Calculated properties

- tungsten (W), (111) surface slab, roughly 7 angstroms thick: r²SCAN+rVV10 vacuum work function 4.41 eV
- cadmium selenide (CdSe) in Fm-3m, #225, (110) face, 9.9-Å-thick slab: r²SCAN vacuum work function 5.04 eV
- ordered Zr0.5Ti0.5N in R-3m, #166, (10-10) face, 5.4-Å-thick slab: GGA-PBEsol vacuum work function 3.82 eV
- niobium(IV) carbide (NbC) in F-43m, #216, (110) face, 10.2-Å-thick slab: GGA-PBEsol vacuum work function 3.90 eV [lab value: NbC (Fm-3m): work function 3.8 eV]
- RuNiAl2 intermetallic in P4/mmm, #123, (110) face, 6.3-Å-thick slab: r²SCAN vacuum work function 4.84 eV
- ScCu2N2I in P-6m2, (11-20) surface, 8.1 Å film: GGA-PBEsol vacuum work function 4.41 eV
- RuNi2Si6 (ruthenium nickel silicide) in Immm, #71, (001) face, 17.5-Å-thick slab: GGA-PBE vacuum work function 4.94 eV
- InGaSe3 (indium gallium selenide), Pb-on-In substitution (Pb_In) in a sheet, 25% Pb doping: LDA (remark: doubtful) vacuum work function 5.73 eV
- Mg3Au intermetallic in P6_3/mmc, #194, (0001) face, 17.2-Å-thick slab: LDA vacuum work function 3.45 eV
- ScNbSe4 (scandium niobium selenide) in P2/m, #10, two-dimensional (2D) nanosheet, 2L: PBE+D3(BJ) vacuum work function 5.62 eV
- TlSe in P63/mmc, (10-10) surface, 17.9 Å film: PBE+D3(BJ) vacuum work function 4.86 eV
- CrPSe4 in C2/m, sheet, 2 layers: LDA vacuum work function 5.26 eV
- NbMoWS6 (niobium molybdenum tungsten sulfide) in P1, #1, two-dimensional (2D) nanosheet, 1 monolayer: GGA-PBEsol vacuum work function 6.01 eV
- NbSSe in R3m, #160, two-dimensional (2D) nanosheet, 1 monolayer: vdW-DF-cx (remark: doubtful) vacuum work function 5.83 eV
- Y2Ni2Ge, (100) film, about 8 Å thick (on the ordered crystal's own axes), with Cu for the outermost Ni: GGA-PBEsol vacuum work function 3.75 eV
- RuB2 in Pmmn, (100) surface, 5.7 Å film: GGA-PBEsol vacuum work function 5.14 eV